Computed values

O6PbSn2Sr [I-42m, no. 121] by optB88-vdW (remark: doubtful: the cell and its end members may not have kept one structure) => SrSnO3–PbSnO3 mixing energy (I4/mcm endmembers as reference) -1.363 meV atom⁻¹